## amorphous oxide with a metal composition of In:Ga:Zn = 5:1:6, O atom (bonded to 2 In and 2 Zn; 3.06 Å from the defect) at interstitial H (charge -1; as a hydroxyl; nearest metals Zn at 2.3 Å, Zn at 2.6 Å, In at 2.7 Å, In at 2.9 Å and In at 2.9 Å)
LAK on r2SCAN geometries results
remark: such values missed their lab check; a learned potential made the glass; it may ionize in a larger cell; metals trap two of the electrons, and in HSE06 such forms are almost never as stable as charge +1; includes a lasting rearrangement of the glass
quadrupole coupling C_Q of ¹⁷O: 4.17 MHz